Calculated properties

Calculations on TiTaSe₄ (#8) with r2SCAN+rVV10 (remark: the magnetic order is undecided) yield a largest atomic moment of 0.33 μB, a magnetisation of 0.09 T, a size of the spin polarisation at Fermi level of 93 % and a lead of parallel spins over the best other order of 0.0 meV per magnetic atom.
With r²SCAN, we obtain for the (101̄1) surface of ScRhP (#189) a surface energy of 1.73 J/m².
With r²SCAN, we obtain for Mn₇Hg₂Al₁₀ (#129) a density of 6.03 g/cm³, a cohesive energy of 3.35 eV/atom and a states at Fermi level of 0.396 per eV per atom.
Calculations on GaN–AlN alloy (26% AlN) doped with Mg to 10^15 cm⁻³, grown at 800 °C, anion share 1 and a hydrogen partial pressure of 10^0 bar, with a post-growth anneal at 800 °C with HSE (33% exact exchange) (remark: hydrogen from H2 or its compound with the anion, whichever gives it the lower chemical potential) yield an acceptor level of 0.577 eV.
With r2SCAN+rVV10, we obtain for TiGe₂N₄ (#164) a volume of 11.2 Å³ per atom.
With r²SCAN, we obtain for C15 PrMg₂ a density of 3.82 g/cm³, an energy above competing phases of 6 meV/atom and a states at Fermi level of 0.89 per eV per atom.
Calculations on Si: silicon with 1 Pt and 1 H added, structure 167aac with PBEsol yield an energy from the start of -0.49 eV.
Calculations on Cu₃I₂Br (#44) with the study of doping limits (r2SCAN, against HSE06's band edges) yield a p-type doping limit above the valence-band top of -0.49 eV, a n-type doping limit below the conduction-band bottom of 2.06 eV and a lower doping limit of -0.49 eV.